Compound & Theory & Remark & Result \\
\hline
a single Ti adatom on bare β-Mo2N(001) & rev-vdW-DF2 & - & distance to the closest Mo atom at the energetically most favorable site 2.57 Å; adatom height at the lowest-energy site, relative to the outermost atom of the clean surface 1.18 Å; Bader charge in the most favourable adsorption site 0.66 e; adatom local spin magnetic moment, magnitude, by Hirshfeld analysis at the energetically most favorable site 0.00 μ_B \\
isolated W adatom on Mo(110) whose top layer contains Pb at a fraction of 1/4 & r2SCAN+rVV10 & the added element's arrangement is assumed & nearest Mo neighbor distance in the transition-state geometry of the most favorable hop 2.17 Å; vertical distance above the clean surface's outermost atom at the saddle of the minimum-barrier hop 1.10 Å; Bader charge at the saddle point of the lowest-barrier hop 0.02 e; adatom local spin magnetic moment, magnitude, by Hirshfeld analysis at the saddle of the minimum-barrier hop 0.44 μ_B \\